We ran PBEsol on the (10-10) face of lanthanum iridium tin germanide (La3IrSn3Ge2) (P-62m) (19.8 Å thick) (remark: doubtful: the cells may differ in a second way, such as a distortion that only some of them made, so their differences needn't come from the stated change) and found that its surface energy is 0.70 J/m².

We ran SOGGA on the (010) face of ThCsS2F (P21/m) (10.4 Å thick) and found that its surface energy is 0.69 J/m².

When the (11-20) face of magnesium lanthanum nickel phosphide (MgLaNi2P2) (P-3m1) (4.0 Å thick) is calculated with r2SCAN+rVV10, the surface energy is 1.31 J/m².

We ran r2SCAN on the (10-10) face of CaCu2Al intermetallic (P63/mmc) (7.3 Å thick) and found that its surface energy is 1.45 J/m².

When the (100) face of orthorhombic yttrium indate (11.6 Å thick) is calculated with HSE06, the surface energy is 1.27 J/m².

We ran optPBE-vdW on the (11-20) face of BaPtZn intermetallic (P63/mmc) (4.4 Å thick) (remark: doubtful: it includes the strain energy of another functional's geometry) and found that its surface energy is 0.66 J/m².

When the (100) surface of Ta4Ga2N (Pbam) (10.8 Å film) is calculated with HSE12s (remark: doubtful: it includes the strain energy of another functional's geometry), the surface energy is 2.86 J/m².

We ran HSE12 on the (100) face of yttrium manganese silicide (YMn2Si2) (I4/mmm) (3.8 Å thick) (remark: doubtful: it includes the strain energy of another functional's geometry) and found that its surface energy is 1.59 J/m².

When the (110) face of zircon-type scandium orthovanadate (4.8 Å thick) is calculated with PET-OMat-S (machine-learned potential), the surface energy is 0.64 J/m².

We ran EAM (force field) on the (101) face of Ta5Mo4Pt intermetallic (P4/mmm) (6.3 Å thick) and found that its surface energy is 2.48 J/m².

We ran HSE06 on the (100) face of cesium nickel hydride (Cs2NiH4) (I4/mmm) (12.2 Å thick) and found that its surface energy is 0.19 J/m².

We ran LDA on the (001) surface of Y5Ir2 (C2/c) (10.6 Å film) (remark: doubtful: it includes the strain energy of another functional's geometry) and found that its surface energy is 1.51 J/m².

When the (11-20) face of CaPdCuZn intermetallic (R3m) (4.3 Å thick) is calculated with r2SCAN, the surface energy is 1.08 J/m².

When the (11-20) face of SrAgCu2 intermetallic (R3m) (8.6 Å thick) is calculated with PBEsol, the surface energy is 0.95 J/m².

We ran BEEF-vdW on the (001) face of inverse trirutile V2WO6 (17.2 Å thick) (remark: doubtful: it includes the strain energy of another functional's geometry) and found that its surface energy is 1.30 J/m².

When the (010) face of IrIn3 intermetallic (Pnma) (12.5 Å thick) is calculated with PBEsol, the surface energy is 1.03 J/m².